Simulation summary

- melt-quenched amorphous Ge-Te-Se (29 at.% Te and 22 at.% Se, balance Ge): r2SCAN+rVV10 (remark: a learned potential made the glass) mass per unit volume 5.22 g/cm^3
- melt-quenched amorphous Ta-Nb-O (cation ratio Ta:Nb = 54:46): r2SCAN+rVV10 (remark: a learned potential made the glass) density (d) 5.703 g/cm^3, Young's modulus 69.654 GPa, average coordination number of the cations 5.571, mean bond distance 1.957 angstrom, energy of formation -2.928 eV atom⁻¹
- melt-quenched amorphous Te-Ge-Se (37 at.% Ge and 7 at.% Se, balance Te): r2SCAN+rVV10 (remark: a learned potential made the glass) mass per unit volume 5.33 g/cm^3
- amorphous Zr74B17Si9: r2SCAN (remark: a learned potential made the glass) density (d) 6.116 g/cm^3, mean coordination number 11.79, mean bond distance 3.023 angstrom, energy of formation -0.246 eV atom⁻¹
- melt-quenched amorphous Se-Ge-As-Sb (26 at.% Ge, 19 at.% As and 14 at.% Sb, balance Se): r2SCAN+rVV10 (remark: a learned potential made the glass) density (d) 4.878 g/cm^3, Young's modulus 26.732 GPa, mean coordination number 2.890, mean bond distance 2.504 angstrom, energy of formation -0.078 eV atom⁻¹
- melt-quenched amorphous indium gallium tin zinc oxide (In₀.₅Ga₀.₂₃Sn₀.₁₈Zn₀.₀₉O₁.₅₄₅): r2SCAN+rVV10 (remark: a learned potential made the glass) mass per unit volume 6.43 g/cm^3
- melt-quenched amorphous tin indium tungsten oxide (Sn₀.₇₅In₀.₁₄W₀.₁₁O₂.₀₄): r2SCAN+rVV10 (remark: a learned potential made the glass) density (d) 6.642 g/cm^3, Young's modulus 108.740 GPa, average coordination number of the cations 5.805, mean bond distance 2.060 angstrom, energy of formation -1.803 eV atom⁻¹
- melt-quenched amorphous silicon calcium oxide (Si₀.₆₁Ca₀.₃₉O₁.₆₁): r2SCAN+rVV10 (remark: a learned potential made the glass) density (d) 2.724 g/cm^3, Young's modulus 69.479 GPa, average coordination number of the cations 4.827, mean bond distance 2.004 angstrom, energy of formation -3.148 eV atom⁻¹
- melt-quenched amorphous hafnium aluminum silicon oxide (Hf₀.₆₃Al₀.₁₉Si₀.₁₈O₁.₉₀₅): r2SCAN+rVV10 (remark: a learned potential made the glass) density (d) 7.227 g/cm^3, Young's modulus 129.172 GPa, average coordination number of the cations 5.637, mean bond distance 2.003 angstrom, energy of formation -3.479 eV atom⁻¹
- melt-quenched amorphous hafnium scandium oxide (Hf₀.₅₅Sc₀.₄₅O₁.₇₇₅): r2SCAN+rVV10 (remark: a learned potential made the glass) mass per unit volume 7.29 g/cm^3
- melt-quenched amorphous S-Te-Ge (47 at.% Te and 5 at.% Ge, balance S): r2SCAN+rVV10 (remark: a learned potential made the glass) mass per unit volume 4.26 g/cm^3
- melt-quenched amorphous zirconium aluminum tantalum oxide (Zr₀.₄₇Al₀.₂₉Ta₀.₂₄O₁.₉₇₅): r2SCAN+rVV10 (remark: a learned potential made the glass) mass per unit volume 5.75 g/cm^3
- melt-quenched amorphous Ti-doped ZrO₂ (5 cation % Ti): r2SCAN+rVV10 (remark: a learned potential made the glass) mass per unit volume 5.60 g/cm^3
- a-Ni-Ta-Si-Al (20 at.% Ta, 15 at.% Si and 10 at.% Al, balance Ni): r2SCAN (remark: a learned potential made the glass) mass per unit volume 9.95 g/cm^3
- melt-quenched amorphous hafnium magnesium oxide (Hf₀.₆₇Mg₀.₃₃O₁.₆₇): r2SCAN+rVV10 (remark: a learned potential made the glass) mass per unit volume 8.00 g/cm^3
- melt-quenched amorphous aluminum lutetium hafnium silicon oxide (Al₀.₅₂Lu₀.₂₁Hf₀.₁₈Si₀.₀₉O₁.₆₃₅): r2SCAN+rVV10 (remark: a learned potential made the glass) mass per unit volume 5.79 g/cm^3